Simulation summary

At the RPBE//rev-vdW-DF2 level, SiH2CH3(a) → CH3(a) + SiH2(a) on the copper (111) surface shows an intrinsic activation energy of the surface step, from the adsorbed reactant of 1.55 eV.

At the rev-vdW-DF2 level, the reaction Ti(CH3)2Cp2* → Ti(cyclo[CCHCHCHCH])(CH3)2(Cp)* + H* on Si-terminated TiSi(210) (axes b < c < a) (remark: this method missed its lab check) shows an intrinsic activation energy of the surface step, from the adsorbed reactant of 1.21 eV and a transition-state energy referenced to the vapor-phase reactant of 0.13 eV.

At the r2SCAN+rVV10//rev-vdW-DF2 level, the reaction Ta(CH3OH)(NH2)* → Ta(NH2)* + CH3OH* on N-terminated ε-TaN(10-11) (remark: the same calculation in rev-vdW-DF2 missed its lab check) shows an intrinsic activation energy of the surface step, from the adsorbed reactant of 0.75 eV.

According to optB88-vdW//rev-vdW-DF2, BHCl* dissociation to BH* + Cl* at the (111) surface of nickel (remark: the same calculation in rev-vdW-DF2 missed its lab check; the saddle has no imaginary mode on a rigid slab) has an intrinsic activation energy of the surface step, from the adsorbed reactant of 0.44 eV.

At the RPBE//rev-vdW-DF2 level, the elementary step *SiH2 → *SiH + *H on tetragonal-phase MoSi2(110) with mixed Mo/Si termination (remark: only an estimate, as no saddle converged; the top lies below the separated reactants or products) shows an intrinsic activation energy of the surface step, from the adsorbed reactant of 0.10 eV.

At the r2SCAN+rVV10//rev-vdW-DF2 level, Si(CH3)3(OC(CF3)(CHC(CF3)(O)))* dissociation to CH3* + Si(CH3)2(OC(CF3)(CHC(CF3)(O)))* on the (0001) facet of ruthenium (remark: the same calculation in rev-vdW-DF2 missed its lab check) shows an intrinsic activation energy of the surface step, from the adsorbed reactant of 0.89 eV and a transition-state energy referenced to the vapor-phase reactant of -2.64 eV.

At the rev-vdW-DF2 level, SiCl2OH* dissociation to SiCl2* + OH* on Mo3Si(110)-Si (remark: this method missed its lab check) shows an intrinsic activation energy of the surface step, from the adsorbed reactant of 0.61 eV.

According to optB88-vdW//rev-vdW-DF2, SiBrI2* → SiI2* + Br* on the Si-terminated TaSi2(10-12) surface (remark: the same calculation in rev-vdW-DF2 missed its lab check) has an intrinsic activation energy of the surface step, from the adsorbed reactant of 0.25 eV.

At the rev-vdW-DF2 level, the reaction H2O* → OH* + H* on Al/Sc-terminated Al3Sc(111) (remark: this method missed its lab check) shows an intrinsic activation energy of the surface step, from the adsorbed reactant of 0.69 eV and a transition-state energy referenced to the vapor-phase reactant of -0.07 eV.

At the RPBE//rev-vdW-DF2 level, the dissociation of adsorbed IrH(PF3)3 into adsorbed Ir(PF3)3 and H on the Al/Ir-terminated IrAl(110) surface shows an intrinsic activation energy of the surface step, from the adsorbed reactant of 0.03 eV.

At the optB88-vdW//rev-vdW-DF2 level, SiI2CH3* → CH3* + SiI2* on Si-terminated tetragonal WSi2(112) (remark: the same calculation in rev-vdW-DF2 missed its lab check; only an estimate, as no saddle converged) shows an intrinsic activation energy of the surface step, from the adsorbed reactant of 1.11 eV.

At the RPBE//rev-vdW-DF2 level, CH2CH2OH* dissociation to CH2CHOH* + H* at the (111) surface of rhodium shows an intrinsic activation energy of the surface step, from the adsorbed reactant of 0.70 eV.